When the band of the torsion of OH bonded to Si (mixed with the bend of OH bonded to Hf; the lower in wavenumber of 2 such; one mode per cell) at the reacting site before the step O-Hf(C5H5)(OH)2* + H2O → O-Hf(OH)3* + CpH (earlier: HfCp(NMe2)3 binds at O-H and loses NMe2 as HNMe2, then H2O replaces the grafted group's NMe2 with OH, releasing HNMe2 (twice)) on α-cristobalite SiO2(101) with 4.9 single silanols per nm² (1.6 nm² cell) is calculated with r2SCAN+rVV10 (remark: less sure, as it couples to atoms that were held), the proportion of the band due to the named motion is 54 %.